Calculations on acetic acid adsorbed on Ge(100)-(2×1), with one Cl on each dimer atom (coverage 0.78 per nm², intact) with r2SCAN+rVV10 yield a shortest nonbonded distance from adsorbate O to surface Ge of 3.01 Å, a largest change in C-O bond length on adsorption of -0.025 Å, a largest change in C-C bond length on adsorption of -0.004 Å and a largest change in O-H bond length on adsorption of 0.003 Å.